Q: What does DFT-PBEsol give for the (0 0 1) facet of Ni$_{3}$Al$_{4}$ [C2/m] (18.6 Å film)?
A: The average nearest-neighbour interatomic distance is 2.424 Å, the slab thickness between the outermost nuclei is 17.10 Å and the shortest interatomic distance is 2.316 Å.

Q: What does DFT-PBE give for a Sn-for-Ga substitution (Sn$_{\mathrm{Ga}}$) (site 2 of 2) in InGa$_{2}$Al$_{2}$As$_{5}$ [Imm2] (1 in 6) (remark: doubtful)?
A: The ΔE$_{sub}$ is 1.18 eV.

Task: estimate the MACE-MPA-0 (machine-learned potential) result for neutral Ga on the In site (Ga$_{\mathrm{In}}$) in InGaPSb [R3m] (under -0.75% of biaxial strain in the (0001) plane (on the ordered crystal's own axes), 28-atom cell, from the pure elements).
Answer: energy of formation -0.16 eV

Q: What does DFT-PBEsol give for the (10$\bar{1}$0) facet of hexagonal-diamond Ge (10.4 Å film, hydrogen-capped)?
A: The surface energy γ relative to the bulk crystal and gas-phase H$_{2}$ is 0.332 J m-2.

Q: What does DFT-PBEsol give for a neutral vacant F site (Vac$_{\mathrm{F}}$) in fluorite CaF$_{2}$ (24-atom cell)?
A: The total spin moment m$_{s}$ of the cell is 1 μB and the highest spin magnetic moment among all atomic sites is 0.027 μB.

Q: What does DFT-PBEsol give for the (1 1 0) facet of Sc$_{2}$PtZn [Fm$\bar{3}$m] (9.3 Å film)?
A: The work function Φ is 3.71 eV.

Task: estimate the HSE06@PBE result for Sn2GeSi3N8 [Pm].
Answer: theoretical bandgap energy 3.16 eV

Q: What does HSEsol give for Zn substituting for B in Li3BN2 [P42/mnm] (1 in 4) (remark: doubtful)?
A: The total spin moment m$_{s}$ of the cell is 0.500 μB and the highest spin magnetic moment among all atomic sites is 0.166 μB.

Task: estimate the DFT-PBEsol result for neutral Nb on the Ti site (Nb$_{\mathrm{Ti}}$) in TiNb$_{2}$MoN$_{4}$ [P2/m] (32-atom cell).
Answer: near-Fermi-level density of states (DOS, window half-width ≈ 0.4 eV) 0.335 states/eV per atom

Q: What does PBE+D3(BJ) give for a sheet of CdCl2 [P-4m2] (1 layer)?
A: The cleaving energy is 0.18 J m-2.

Task: estimate the DFT-PBE result for a neutral H interstitial in beta-MoSi2 [P6222] (27-atom cell).
Answer: max. displacement of host atoms 0.150 Å

Task: estimate the PET-OMat-S (machine-learned potential) result for Al$_{3}$GaSb$_{2}$As$_{2}$ [Fmm2].
Answer: volume per atom 26.8 Å³ per atom

Q: What does DFT-PBEsol give for the (001) surface of SrCaSi [Pnma] (9.0 Å film)?
A: The theoretical direct gap E$_{g}$,dir is 0.275 eV.

Task: estimate the PBE+D3 result for Zn6S5Se [P-4m2] (remark: doubtful: it includes the strain energy of another functional's geometry).
Answer: ΔH$_{f}$ -0.86 eV atom⁻¹

Task: estimate the hybrid DFT (HSE06) result for the (1 1 0) facet of tiemannite (HgSe) (6.6 Å film).
Answer: ionization potential 5.76 eV
In experiments on HgSe (F-43m), the ionisation energy is 5.8 eV (photoelectric threshold).

Q: What does MS2 give for the (1 0 0) facet of ZrPtGe$_{2}$ [Pmn2$_{1}$] (4.1 Å film) (remark: doubtful)?
A: The work function Φ is 4.53 eV.